With DFT-r2SCAN, we obtain for the Al2PN (010) surface [No. 8] (slab thickness = 15.6 Å) an electron affinity of 2.95 eV. Calculations on Bi substituting for Sb in CsKAgSb [P21/m] (1 in 8) with DFT-HSE06 yield a substitutional energy of 0.28 eV.